Calculated properties

HSE06 on r2SCAN geometries run on non-crystalline In-Zn oxide of metal composition In:Zn = 2:1, O atom (bonded to 4 In; 3.12 Å from the defect) at an O vacancy (charge 0; the missing O was bonded to 3 In and 1 Zn; nearest metals In at 1.2 Å, In at 2.2 Å, In at 2.4 Å, Zn at 2.6 Å and In at 3.6 Å) (remark: such values missed their lab check; a learned potential made the glass; it may ionize in a larger cell) finished: C_Q(¹⁷O) = 2.88 MHz
ωB97M-V//ωB97X-D3(BJ) run on gaseous Ru(CO)3(OH2), name: aquatricarbonylruthenium (remark: not checked against measurements; unsure, as CCSD(T) disagrees) finished: adiabatic ionisation potential (AIP) = 6.59 eV
HSE06 run on wurtzite GaN in P63mc, no. 186, pair made of As incorporated on the N sublattice and Ca incorporated on the Ga sublattice, charge +2, spin 1/2, about C1 symmetry, nucleus: Ga with 3 N at 1.91 to 1.93 Å and 1 As at 2.36 Å, 2.36 Å from the atom with the most spin (remark: the isotropic part lacks core polarization) finished: ⁶⁹Ga principal hyperfine coupling constant (smallest in magnitude) = 12.6 MHz, ⁶⁹Ga principal hyperfine coupling constant (second largest in magnitude) = -22.0 MHz, ⁶⁹Ga A-tensor eigenvalue of largest magnitude = -23.3 MHz
r2SCAN run on amorphous In-Ga-Zn-O (In:Ga:Zn = 2:1:3), Zn atom (bonded to 4 O; 3.46 Å from the defect) at an O vacancy holding one H (charge +1; as H on metal; the missing O was bonded to 1 In, 1 Ga and 2 Zn; nearest metals Zn at 1.8 Å, Zn at 1.9 Å, In at 2.2 Å, Ga at 2.3 Å and Zn at 3.4 Å) (remark: such values missed their lab check; a learned potential made the glass) finished: zinc-67 quadrupolar coupling C_Q = 23.9 MHz, asymmetry η_Q of the quadrupole coupling tensor = 0.12
G0W0@ωB97X-D3(BJ)//ωB97X-D3(BJ) run on gaseous CrOCl, name: chlorooxochromium (remark: not checked against measurements) finished: binding energy of occupied level 7, counted from the highest, with levels of like energy grouped = 12.4 eV, binding energy of occupied level 8, counted from the highest, with levels of like energy grouped = 12.6 eV, binding energy of occupied level 9, counted from the highest, with levels of like energy grouped = 13.4 eV, binding energy of occupied level 10, counted from the highest, with levels of like energy grouped = 13.4 eV, binding energy of occupied level 11, counted from the highest, with levels of like energy grouped = 13.8 eV, binding energy of occupied level 12, counted from the highest, with levels of like energy grouped = 14.5 eV
r2SCAN+rVV10 run on 5-atom Nb cluster on hydroxylated α-Al2O3(0001), with 15.3 bridging OH per nm², lowest-energy structure found, unreacted with the surface (remark: this method missed its lab check; may include a change of the surface itself; rests on an intact structure that is metastable against reacting with the surface) finished: binding energy of one atom to the rest of the adsorbed cluster, relative to an isolated adatom (positive if bound) = 3.98 eV
rev-vdW-DF2 on r2SCAN+rVV10 geometries run on BPSG (Si28B6P4O75 model, Si:B:P = 14:3:2), reaction B-O + HBr → B-Br + H-O of one molecule with one B-O bond, for cleavage of one typical 1.35 Å bond between the B under attack (bound to 3 O) and the departing O (bound to 1 B and 1 Si, bond angle 142°) (remark: not checked against measurements; the glass is a bond-switching model) finished: energy of the molecular precursor state relative to the gas-phase molecule plus the empty glass = 0.00 eV
r2SCAN run on Ca-Zr co-doped wurtzite GaN with 16.7% Ca and 16.7% Zr on the cation sites, (0001) thin film under -2% biaxial strain, one quasirandom Ga32Ca8Zr8N48 supercell (remark: not checked against measurements) finished: unit-cell parameter a = 3.296 angstrom, lattice parameter c = 5.412 angstrom